1. post-reaction complex of the ligand exchange WCl6 + Zn(C2H5)2 → W(C2H5)Cl5 + Zn(C2H5)Cl in the gas phase, singlet: PBE0-D3(BJ)//ωB97X-D3(BJ) (remark: not checked against measurements) enthalpy relative to the separated reactants at 298 K -99.8 kJ mol⁻¹
2. pre-reaction complex of the gas-phase insertion AlH(CH3)2 + SiH2 → Al(SiH3)(CH3)2, singlet: PBE0-D3(BJ)//ωB97X-D3(BJ) (remark: not checked against measurements) enthalpy relative to the separated reactants at 298 K -157.7 kJ mol⁻¹
3. the reactant complex of the gas-phase oxidative addition Ru(dmbd)(CO)2 + HI → RuH(dmbd)I(CO)2, singlet; dmbd: 2,3-dimethylbutadiene: PBE0-D3(BJ)//ωB97X-D3(BJ) (remark: not checked against measurements) enthalpy relative to the separated reactants at 298 K -68.8 kJ mol⁻¹
4. post-reaction complex of the ligand exchange RhCl(CO)2 + Si2H6 → RhH(CO)2 + SiH3SiH2Cl in the gas phase, singlet: ωB97M-V//ωB97X-D3(BJ) (remark: not checked against measurements) enthalpy relative to the separated reactants at 298 K -160.6 kJ mol⁻¹
5. reactant complex of the gas-phase ligand exchange Rh(acac)(cod) + Al(CH3)3 → Rh(CH3)(cod) + Al(acac)(CH3)2, singlet; acac: acetylacetonate, cod: 1,5-cyclooctadiene: PBE0-D3(BJ)//ωB97X-D3(BJ) (remark: not checked against measurements) enthalpy relative to the separated reactants at 298 K -65.7 kJ mol⁻¹
6. product complex of the gas-phase reaction Si(CH3)2(N(CH3)2)2 + B(OH)(OSiH3)2 → Si(CH3)2(N(CH3)2)(OB(OSiH3)2) + HN(CH3)2, singlet; second reactant: a molecular model of boron's hydroxyl; surface modeled: silica: ωB97M-V//ωB97X-D3(BJ) (remark: not checked against measurements) enthalpy relative to the separated reactants at 298 K -125.7 kJ mol⁻¹
7. the product complex of the gas-phase ligand exchange SiH2Cl2 + Al(N(CH3)2)3 → SiH2ClN(CH3)2 + Al(N(CH3)2)2Cl, singlet: PBE0-D3(BJ)//ωB97X-D3(BJ) (remark: not checked against measurements) enthalpy relative to the separated reactants at 298 K -188.3 kJ mol⁻¹
8. pre-reactive complex for gas-phase ligand exchange between MoF5 and SiH2Cl2 to form MoClF4 and SiH2ClF, doublet: ωB97M-V//ωB97X-D3(BJ) (remark: not checked against measurements) enthalpy relative to the separated reactants at 298 K -32.1 kJ mol⁻¹